DFT results

With r²SCAN, we obtain for the Au interstitial in cubic BP a distance from the Au atom to its nearest neighbour, B (charge +1) of 2.01 Å, a distance from the Au atom to its nearest neighbour, B (charge 0) of 2.02 Å and a distance from the Au atom to its nearest neighbour, B (charge -1) of 1.95 Å.